Calculated properties

At the r2SCAN level, ScZr2Bi (space group Cmcm) shows a volume of 24 Å³/atom.